DFT results

Yb2Te4O11 (space group C2/c, no. 15) was studied in r2SCAN meta-GGA, where its volume magnetization μ0M equals 0.096 T.
Within r2SCAN meta-GGA, BaMg2InGa (space group I4mm, no. 107) is found to have an elastic constant C11 of 79.5 GPa, an elastic constant C12 of 11.5 GPa, an elastic constant C13 of 25.6 GPa, an elastic constant C33 of 64.5 GPa, an elastic constant C44 of 32.7 GPa and an elastic constant C66 of 25.9 GPa.
Na2UTiTe4 (space group P2/m, no. 10) was studied in r2SCAN+rVV10, where its volume equals 29.6 Å^3/atom.
Within r2SCAN+rVV10, MnSb4SeS6 (space group C2/m, no. 12) is found to have an average spin moment ms per Mn site including the moments it induces of 5 μ_B.